Computed values

the reaction Si2H6* + Cl* → SiH3SiH2* + HCl* on Co/Si-terminated CoSi(100) precovered with 8.5 Cl per nm² (surface cell area 1.17 nm²) was studied in harmonic transition-state theory on rev-vdW-DF2 (remark: this method missed its lab check on clean surfaces' barriers; the surface itself rearranges; the layer rearranges into a higher form than its reference, and a lower one may exist), where its base-10 logarithm of the per-site reverse rate constant in s⁻¹ at 300 °C and unit coverages equals 0.8.